Calculated properties

Cs2PdC2 in P-3m1, No. 164 | MACE-MPA-0 (machine-learned potential) | energy of formation: -0.03 eV/atom